Computed values

According to GGA-PBEsol, MnZnF2Cl2 (Cmmm) has an E_form of -1.6 eV/atom. At the PBE+D3(BJ) level, InGaSe2 (P3m1) shows an E_form of -0.5 eV/atom. At the PET-OMat-S (machine-learned potential) level, InGa2As3 (Cmc21) shows an E_form of -0.3 eV/atom. At the GGA-PBE level, ScInN2 (C2/m) (remark: doubtful: it includes the strain energy of another functional's geometry) shows an E_form of -0.8 eV/atom.